| Crystal | Case | Functional | Remark | Thermodynamic charge-state transition energy (+3/+2) measured from the valence band top of amorphous InGaZn4O7 [eV] | E_CBM(a-InGaZn4O7) − ε(+3/+2) [eV] | Thermodynamic charge-state transition energy (+3/+2) measured from the valence band top of amorphous Al2O3 [eV] | E_CBM(a-Al2O3) − ε(+3/+2) [eV] | Thermodynamic charge-state transition energy (+2/+1) measured from the valence band top of amorphous InGaZn4O7 [eV] | E_CBM(a-InGaZn4O7) − ε(+2/+1) [eV] |
|---|---|---|---|---|---|---|---|---|---|
| N on O's site near the interface of amorphous Al2O3 on amorphous InGaZn4O7 | 1.0 Å into the amorphous InGaZn4O7 from interface 1, at a site bonded to 1 Al + 2 Ga + 1 Zn | HSE06 | one site in one model; a metastable level; the glass itself may hold the carrier; includes a wider rearrangement of the stack; this method missed its lab check | 0.94 | 1.53 | 0.77 | 4.67 | 1.54 | 0.93 |